{"formula": "Mn2Ge (manganese germanide)", "sg": "P63/mmc, hexagonal", "case": "biaxial ε∥ = -0.5%, (0001) plane", "xc": "r2SCAN", "remark": "without LO-TO splitting", "top zone-centre optical mode [1/cm]": 283}